{"formula": "otherwise saturated H/Si(001)-(2×1) surface", "case": "reaction Ga(CH3)2* + H* → GaCH3* + CH4(g) (elimination from an adsorbed fragment; the group's CH3 leaves with the other site's H) at the two atoms of one dimer (Ge-Ga(CH3)2 and Ge-H), 2.36 nm² supercell", "xc": "transition-state theory on r2SCAN+rVV10", "remark": "not checked against measurements", "decimal log of the per-second rate constant for surmounting the reaction barrier at 400 °C": 0.1, "decimal log of the per-second rate constant for surmounting the reaction barrier at 600 °C": 2.9, "decimal log of the per-second rate constant for surmounting the reaction barrier at 800 °C": 4.7, "decimal log of the per-second rate constant for surmounting the reaction barrier at 1000 °C": 5.9}
{"formula": "surface reaction Ir(acac)(CO)₂* → Ir(CH₃C(O)CC(CH₃)O)(CO)₂* + H* on the Ir(111) surface carrying 11.2 preadsorbed Al per square nanometre", "case": "1.61 nm² cell, acac: acetylacetonate", "xc": "rev-vdW-DF2", "remark": "the barrier may be far too high, as the path may not begin at the reactant's lowest pose; the surface itself rearranges; the search may have missed a lower arrangement of the layer; the barrier may be too low, as DFT didn't follow the whole path", "C-H separation at the saddle point for the dissociating bond [Å]": 1.77, "abs(ν_imag) at the TS, rigid slab [1/cm]": 706, "Bader charge on the adsorbate in the transition state (net) [e]": -4.89, "ZPE(TS) − ZPE(reactant state) [eV]": -0.19}